DFT results

Within PET-OMat-S (machine-learned potential), Sc4Y3N7 (scandium yttrium nitride) (space group Cm, #8) is found to have a bulk modulus of 170 GPa.
MoAs (molybdenum arsenide) (space group I4_1md, #109) was studied in PET-OMAD-S (machine-learned potential), where its bulk modulus equals 189 GPa.
Within SevenNet-0 (machine-learned potential), AuTaO4 (space group P2/c) is found to have a bulk modulus of 53 GPa.
zinc blende SiGe (space group F-43m, #216) was studied in DFT (r2SCAN), where its bulk modulus equals 84 GPa.
KRbCu2F6 (potassium rubidium copper fluoride) (space group Fm-3m, #225) was studied in DFT (PBE), where its bulk modulus equals 71 GPa.
Within DFT (PBEsol), VO (vanadium oxide) (space group Pm-3m, #221) is found to have a bulk modulus of 284 GPa.
Within MACE-MPA-0 (machine-learned potential), hcp Cu is found to have a bulk modulus of 130 GPa. When Cu (fcc, Fm-3m) is measured, the bulk modulus is 140 GPa.
Within MACE-MPA-0 (machine-learned potential), CuSn5O6 (space group Cm) is found to have a bulk modulus of 28 GPa.
Within SevenNet-l3i5 (machine-learned potential), InAlO3 (space group Cm) is found to have a bulk modulus of 158 GPa.
Within DFT (r2SCAN), In2GaAlO6 (indium gallium aluminum oxide) (space group P-6m2, #187) is found to have a bulk modulus of 203 GPa.
Within PET-OMat-S (machine-learned potential), VFeSb (space group F-43m) (on the lattice of NbFeSb) is found to have a bulk modulus of 100 GPa.
InSb (indium antimonide) (in the unit cell of GaSb) was studied in DFT (PBEsol), where its bulk modulus equals 100 GPa. Experimentally, unstrained InSb (zincblende, F-43m) has a bulk modulus of 47 GPa.
SnBi2Sb2Te7 (space group P-3m1, #164) was studied in PET-OMat-S+D3(BJ) (machine-learned potential), where its bulk modulus equals 35 GPa.
Within DFT (PBEsol), CdZnSe2 (cadmium zinc selenide) (space group P3m1, #156) is found to have a bulk modulus of 56 GPa.
Ba2SnZrO6 (barium tin zirconium oxide) (space group P4/mmm, #123) was studied in MACE-MPA-0 (machine-learned potential), where its bulk modulus equals 141 GPa.
Within PET-OMat-S (machine-learned potential), MgRuO3 (magnesium ruthenium oxide) (space group R-3, #148) is found to have a bulk modulus of 148 GPa.
Within PET-OMat-S (machine-learned potential), L12 PdCo3 is found to have a bulk modulus of 168 GPa.
Within PET-OMAD-S (machine-learned potential), Zr5CN4 (space group R-3m, #166) is found to have a bulk modulus of 232 GPa.
Y2AgGa (space group P4/mmm) was studied in PET-OMat-S (machine-learned potential), where its bulk modulus equals 63 GPa.
Within MACE-MPA-0 (machine-learned potential), Sn4GeC3 (space group P-43m) is found to have a bulk modulus of 102 GPa.
Within PET-OMat-S+D3(BJ) (machine-learned potential), BiSb3S6 (space group R3m, #160) is found to have a bulk modulus of 36 GPa.
HgBa2CdO4 (mercury barium cadmium oxide) (space group P4/mmm, #123) was studied in SevenNet-l3i5 (machine-learned potential), where its bulk modulus equals 50 GPa.
Within DFT (PBEsol), SrAl2ZrO6 (strontium aluminum zirconium oxide) (space group P4/mmm, #123) is found to have a bulk modulus of 206 GPa.
Within MACE-MPA-0 (machine-learned potential), In4Al2As3Sb3 (space group C2) is found to have a bulk modulus of 48 GPa.
PtPdSi2 (space group P4/mmm) was studied in PET-OMat-S (machine-learned potential), where its bulk modulus equals 172 GPa.
Within DFT (PBE), CdHg5S6 (cadmium mercury sulfide) (space group Pm, #6) is found to have a bulk modulus of 51 GPa.
PtPdGeSi (space group Pmc2_1, #26) was studied in MACE-MPA-0 (machine-learned potential), where its bulk modulus equals 146 GPa.
Within DFT (PBE), SnO2 (space group P3221) is found to have a bulk modulus of 17 GPa. When SnO2 (P42/mnm) is measured, the bulk modulus is 205 GPa.
Within revPBE+D3, In2GaAs3 (indium gallium arsenide) (space group I-4m2, #119) is found to have a bulk modulus of 57 GPa.
Pb4ZnSe5 (lead zinc selenide) (space group I4/mmm, #139) was studied in GFN1-xTB (tight binding), where its bulk modulus equals 76 GPa.
Within DFT (PBE), ScBi2AlO6 (scandium bismuth aluminum oxide) (space group P-6m2, #187) is found to have a bulk modulus of 144 GPa.
Within SevenNet-l3i5 (machine-learned potential), Cd2InGaO5 (cadmium indium gallium oxide) (space group P6_3/mmc, #194) is found to have a bulk modulus of 130 GPa.